1. V7Ir (I4/mmm): DFT-PBEsol lowest optical phonon at the zone centre (negative if imaginary) 151.2 cm⁻¹
2. Mg2LiAg (Fm-3m): DFT-PBEsol volume 18.0 Å³ per atom
3. CuScCl4 (I-4): DFT-HSE06 computed band gap 4.00 eV
4. Ca3Ta2O8 (R-3m): SevenNet-0 (machine-learned potential) volume 15.1 Å³ per atom